DFT results

HfV2NiSi2 (space group R-3m) by DFT (PBEsol) -> density of states within about 0.2 eV of the Fermi energy 1.058 states/eV per atom
ZnNi3S4 (space group P-43m) by r2SCAN meta-GGA -> density of states within about 0.2 eV of the Fermi energy 0.815 states/eV per atom, G$_{Hill}$ 26.01 GPa, aggregate Young's modulus Y (VRH) 66.91 GPa, elastic constant C$_{11}$ 88.38 GPa, elastic constant C$_{12}$ 33.98 GPa, elastic constant C$_{44}$ 25.25 GPa
NbSnPtS6 (space group P3m1), at 4 GPa by rev-vdW-DF2 -> density of states within about 0.2 eV of the Fermi energy 0.271 states/eV per atom
HfIn$_{4}$Ir$_{5}$ (space group P4/mmm, No. 123) by r2SCAN meta-GGA -> density of states within about 0.2 eV of the Fermi energy 0.271 states/eV per atom
AuSnSr$_{2}$ (space group Amm2, No. 38) by mBEEF -> density of states within about 0.2 eV of the Fermi energy 0.648 states/eV per atom, Fermi-surface average of v$_{F}$ 3.569 10⁵ m/s
Ba$_{2}$CuPtSb$_{2}$ (space group P-6m2, No. 187), (0001) plane strained biaxially by -3% by r2SCAN meta-GGA -> density of states within about 0.2 eV of the Fermi energy 0.293 states/eV per atom, strain energy 28.57 meV/atom, mean in-plane stress σ$_{∥}$ (positive = tensile) -5.430 GPa
Ru3PtNiAl5 (space group P4mm) by DFT (PBEsol) -> density of states within about 0.2 eV of the Fermi energy 0.434 states/eV per atom, G$_{Hill}$ 102.3 GPa, aggregate Young's modulus Y (VRH) 263.3 GPa, elastic constant C$_{11}$ 303.3 GPa, elastic constant C$_{12}$ 170.6 GPa, elastic constant C$_{13}$ 137.5 GPa
BGaV$_{2}$ (space group P6$_{3}$/mmc, No. 194) by r2SCAN+SOC -> density of states within about 0.2 eV of the Fermi energy 0.342 states/eV per atom
Nb2GaC MAX phase (space group P63/mmc), +1% uniaxial strain along [0001], other dimensions held by HISS+SOC -> density of states within about 0.2 eV of the Fermi energy 0.327 states/eV per atom, strain energy 1.401 meV/atom, uniaxial tensile stress (negative in compression) 3.250 GPa
Ni2In-type FeGeMn (space group P6$_{3}$/mmc, No. 194), uniaxial strain ∥ [1-100]: +3% by optB88-vdW -> density of states within about 0.2 eV of the Fermi energy 0.820 states/eV per atom, electron spin polarization in an energy window around E$_{F}$ -24.79 %, largest single-site spin moment (m$_{max}$) 2.649 Bohr magnetons
Cl$_{6}$CsRe (space group R-3m, No. 166) by r2SCAN meta-GGA (remark: doubtful: the average over energy may be far from the value at the Fermi level itself, and can even change the other way) -> density of states within about 0.2 eV of the Fermi energy 0.474 states/eV per atom
C$_{3}$Lu$_{2}$Mo$_{2}$ (space group C2/m, No. 12), (001) plane strained biaxially by +0.75% by DFT-LDA -> density of states within about 0.2 eV of the Fermi energy 0.325 states/eV per atom
Mn$_{3}$Ni$_{5}$ (space group Cmmm, No. 65), uniaxial strain ∥ [010]: -1% by r2SCAN meta-GGA -> density of states within about 0.2 eV of the Fermi energy 0.454 states/eV per atom, electron spin polarization in an energy window around E$_{F}$ -27.71 %, largest single-site spin moment (m$_{max}$) 3.628 Bohr magnetons
AgZnZr (space group P-62m, No. 189), +3.6% [0001]/[1-100] shear strain by r2SCAN+SOC -> density of states within about 0.2 eV of the Fermi energy 0.750 states/eV per atom, strain energy 3.431 meV/atom, shear stress 1.680 GPa
Cu3BiTe4 (space group P-43m) by rev-vdW-DF2 -> density of states within about 0.2 eV of the Fermi energy 0.621 states/eV per atom
MoNi7 (space group P-6m2) by DFT-LDA -> density of states within about 0.2 eV of the Fermi energy 1.090 states/eV per atom
Mn4FeAl5 (space group P4/mmm) by DFT (PBEsol) -> density of states within about 0.2 eV of the Fermi energy 0.686 states/eV per atom, electron spin polarization in an energy window around E$_{F}$ -5.77 %, largest single-site spin moment (m$_{max}$) 2.220 Bohr magnetons, MAE per atom (> 0 for easy axis) 0.077 meV/atom, uniaxial magnetocrystalline anisotropy constant K$_{u}$ (positive for easy axis) 0.988 MJ/m³, local orbital moment on the most magnetic species 0.033 Bohr magnetons
CCr$_{4}$N (space group I-4m2, No. 119) by N12 -> density of states within about 0.2 eV of the Fermi energy 1.005 states/eV per atom
CaCoNiSi$_{2}$ (space group I-4m2, No. 119) by optPBE-vdW -> density of states within about 0.2 eV of the Fermi energy 0.768 states/eV per atom
Mo$_{2}$Si (space group P-31m, No. 162) by SCAN -> density of states within about 0.2 eV of the Fermi energy 0.428 states/eV per atom
Hf4AlC2As (space group P-6m2) by r2SCAN meta-GGA -> density of states within about 0.2 eV of the Fermi energy 0.389 states/eV per atom
3R-CS$_{2}$Ta$_{2}$, under biaxial strain of +3% in the (0001) plane, other dimensions fixed by OFR2 -> density of states within about 0.2 eV of the Fermi energy 0.293 states/eV per atom
HfMnC (space group P-62m), -0.8% biaxial strain in the (0001) plane by OFR2 -> density of states within about 0.2 eV of the Fermi energy 0.483 states/eV per atom
C$_{5}$HfMoSi$_{3}$ (space group P3m1, No. 156) by WC (remark: doubtful: the average over energy may be far from the value at the Fermi level itself, and can even change the other way) -> density of states within about 0.2 eV of the Fermi energy 0.367 states/eV per atom